NaCeTiO4 [P4/nmm]; r2SCAN+U; cell volume per atom 13.1 Å³/atom
Mn7W6 [#166]; DFT (r2SCAN); bulk modulus B 186 GPa
SnIn2Ag [#123]; DFT (r2SCAN); real part of the relative permittivity at 633 nm -40; ε2 at 633 nm 17
In2Rh [#123]; DFT (r2SCAN); Rh–In nearest-neighbor distance 2.74 Å
RbMnP2O8 [#2]; r2SCAN+U shifted to the HSE06 gap; n(0) 2.73; electronic part of the relative permittivity (εel) 7.44; real refractive index (589 nm) 1.80; long-wavelength birefringence 1.524; birefringence at 589 nm 0.926; absorption threshold for vertical transitions at α = 1 μm⁻¹ 0.69 eV
ScK3F6 [#14]; hybrid DFT (HSE06); calculated VBM–CBM gap 9.00 eV
WTi [#65]; DFT (r2SCAN); Ti-3d N(EF) per eV per Ti atom 1.12; W-5d N(EF) per eV per W atom 0.74
Rh2NbLaSb2 [#31]; DFT (r2SCAN); ΔHf -0.89 eV per atom